| formula | symmetry | theory | shear modulus G [GPa] | Young modulus [GPa] |
|---|---|---|---|---|
| MgBeSi2P4 | I-4 | r²SCAN | 52 | 130 |
| ilmenite-type MnGeO3 | R-3, rhombohedral | r2SCAN+rVV10 | 67 | 179 |